DFT results

- single layer of NbOI₂-type NbOCl₂, at +2% strain along the halogen-bridged axis with the other axis held, relaxed from a polar start: r²SCAN+rVV10 (remark: this method missed its lab check) polar displacement of the metals along the metal-oxygen chain axis 0.116 Å